Simulation summary

PBEsol run on InAlSb₂ in P4̄m2, -0.75% biaxial strain in the (001) plane finished: lowest optical phonon at the zone centre (negative if imaginary) = 46.12 cm⁻¹